- Rb₃LaAc₂Te₆ (space group C2/m, monoclinic): r²SCAN+rVV10 n-type DOS effective mass 1.3 m0, conduction-band effective DOS at 300 K 3.8e+19 cm⁻³, energy separation to the next conduction band 0.18 eV, m_h 0.87 m0, m*_DOS,h 1.6 m0, valence band effective density of states N_v at 300 K 4.8e+19 cm⁻³
- ordered Rb₀.₅Li₀.₅NpSe₂ (space group Cmcm, orthorhombic): r²SCAN+rVV10 CBM effective mass 0.18 m0
- SrLu2O4 (space group Fd-3m): r2SCAN B/G 2.98, v_l 4.91 km s⁻¹, S-wave velocity V_S 2.36 km s⁻¹, Debye sound velocity v_D 2.66 km s⁻¹, Debye temperature 315 K, minimum lattice thermal conductivity 0.85 W/m-K
- KFe(CO)3(CN)3 (space group R-3): r²SCAN+rVV10 O-site V_zz -2.15 ×10²¹ V/m², oxygen electric field gradient (EFG) asymmetry parameter 0.21, absolute value of the nuclear quadrupole coupling constant of oxygen 1.33 MHz, frequency of the uppermost O NQR line 0.395 MHz, N-site V_zz -7.43 ×10²¹ V/m², nitrogen electric field gradient (EFG) asymmetry parameter 0.03